{"compound": "HgC₄N₂H₄Cl₂", "space_group": "Imma", "method": "r2SCAN+rVV10", "calculated direct gap Eg^dir [eV]": 2.59, "calculated fundamental gap including spin–orbit effects [eV]": 2.42}
{"compound": "Fr3BiF6", "space_group": "P21/c", "method": "r2SCAN", "calculated direct gap Eg^dir [eV]": 5.26, "calculated fundamental gap including spin–orbit effects [eV]": 4.44, "calculated lowest direct energy gap with spin–orbit effects [eV]": 4.44}
{"compound": "RbCrUO₆(NO₃)", "space_group": "P2₁/c", "method": "HSE06", "calculated direct gap Eg^dir [eV]": 3.98, "calculated fundamental gap including spin–orbit effects [eV]": 3.81, "calculated lowest direct energy gap with spin–orbit effects [eV]": 3.84}
{"compound": "TlBi₂ScO₆", "space_group": "R3", "method": "HSE06", "calculated direct gap Eg^dir [eV]": 3.83, "calculated fundamental gap including spin–orbit effects [eV]": 3.49, "calculated lowest direct energy gap with spin–orbit effects [eV]": 3.65}
{"compound": "RbTbCdTe₃", "space_group": "Cmcm", "method": "r2SCAN+rVV10", "remark": "4f levels left out", "calculated direct gap Eg^dir [eV]": 1.84, "calculated fundamental gap including spin–orbit effects [eV]": 1.55, "calculated lowest direct energy gap with spin–orbit effects [eV]": 1.60}
{"compound": "Sr₆ScAl(BO₃)₆", "space_group": "R-3", "method": "GW (G₀W₀@r2SCAN)", "calculated direct gap Eg^dir [eV]": 8.22, "quasiparticle residue at the top of the valence band": 0.80, "quasiparticle weight at the conduction band minimum": 0.86, "calculated fundamental gap including spin–orbit effects [eV]": 8.17, "calculated lowest direct energy gap with spin–orbit effects [eV]": 8.21}
{"compound": "C17H19NO2S", "space_group": "Cc", "method": "HSE06", "calculated direct gap Eg^dir [eV]": 3.82, "calculated fundamental gap including spin–orbit effects [eV]": 3.82}
{"compound": "Pb₂US₄", "space_group": "Pbam", "method": "HSE06", "calculated direct gap Eg^dir [eV]": 1.93}
{"compound": "RbNa₂TlI₄", "space_group": "P2/m", "method": "HSE06", "calculated direct gap Eg^dir [eV]": 4.05, "calculated fundamental gap including spin–orbit effects [eV]": 3.52, "calculated lowest direct energy gap with spin–orbit effects [eV]": 3.66}
{"compound": "KLa₂NbO₆", "space_group": "C2/m", "method": "HSE06", "calculated direct gap Eg^dir [eV]": 5.27, "calculated fundamental gap including spin–orbit effects [eV]": 5.27}
{"compound": "Rb₂SrPaS₄", "space_group": "P2/m", "method": "HSE06", "calculated direct gap Eg^dir [eV]": 2.10}
{"compound": "Ba3Mn2HfO9", "space_group": "P63/mmc", "method": "HSE06", "calculated direct gap Eg^dir [eV]": 3.93, "calculated fundamental gap including spin–orbit effects [eV]": 3.92}